When Ta substituting for Mo in a sheet of WMoTe4 (16.7% Ta) is calculated with GGA-PBE, the workfunction is 4.56 eV.
When the (1 0 0) surface of tetragonal MoTiN (space group I-4m2) (t_film = 8.5 Å) is calculated with r²SCAN, the workfunction is 3.74 eV.
We ran GGA-PBEsol on a thin (001)-oriented layer of Cu (copper) (about 11 Å thick, with platinum in place of the outermost copper) and found that its workfunction is 5.76 eV.
When the (1 1 0) surface of cubic AlZnSc2 (space group Fm-3m) (t_film = 9.4 Å) is calculated with GGA-PBEsol, the workfunction is 3.90 eV.
When the (0 1 0) surface of orthorhombic TiNbGe2 (space group Cmmm) (t_film = 9.5 Å) is calculated with GGA-PBEsol, the workfunction is 3.87 eV.
When the (11-20) surface of rhombohedral ZnCu3 (space group R-3m) (t_film = 3.8 Å) is calculated with DFT-LDA, the workfunction is 4.37 eV.
We ran GGA-PBE on the (1 0 0) surface of orthorhombic ordered TaAs0.5P0.5 (space group Imm2) (t_film = 10.1 Å) and found that its workfunction is 4.66 eV.
When the (11-20) surface of rhombohedral AgCrS2 (silver chromium disulfide) (space group R3m) (t_film = 3.5 Å) is calculated with DFT-LDA, the workfunction is 4.96 eV.